DFT results

When Mg2HgCdSe4 (space group I-4) (bands: hse06, direction: fastest, kelvin: 300, field: 100, length: 50) is calculated with ensemble Monte Carlo (on r2SCAN's valleys corrected by HSE06), the maximum drift velocity of electrons is 1.59 10⁷ cm/s, the field at which electrons reach 90% of their maximum velocity is 38 kV/cm, the field at the electrons' peak velocity is 49 kV/cm, the fall of the electrons' velocity between the field of its maximum and twice that field is 29 %, the drift velocity of electrons at 100 kV/cm is 1.11 10⁷ cm/s and the mean energy of electrons at 100 kV/cm is 0.802 eV. We ran r2SCAN meta-GGA on Y5Ni2Bi (space group I4/mcm) and found that its net moment is 0.0 μB/atom. We ran r2SCANh on MgHgSe2 (space group I-42d) and found that its net moment is 0.0 μB/atom. We ran r2SCAN meta-GGA on the (101) MoNiB2 surface (space group Pnma) (NM calculation) and found that its surface energy is 2.9 J/m2.